CaMnP4O12 (C2/c) by r²SCAN+U => mean Bader charge (Ca) 1.69 e, mean Bader charge (Mn) 1.64 e, mean Bader charge (P) 3.88 e, mean Bader charge (O) -1.57 e
Hf2Ti3Ge4 (P21/c) by DFT-r2SCAN => mean Bader charge (Hf) 1.40 e, mean Bader charge (Ti) 1.19 e, mean Bader charge (Ge) -1.60 e
HoB6 (Pm-3m) by DFT-r2SCAN => mean Bader charge (Ho) 1.89 e, mean Bader charge (B) -0.32 e
EuMn2O3 (P-3m1) by r²SCAN+U => mean Bader charge (Eu) 1.48 e, mean Bader charge (Mn) 1.46 e, mean Bader charge (O) -1.47 e